Calculations on the neutral germanium self-interstitial in Sn3Ge7Si6 (R3m) (48-atom cell, from the pure elements) with optB86b-vdW (remark: doubtful: it includes the strain energy of another functional's geometry) yield an E_f of 2.13 eV.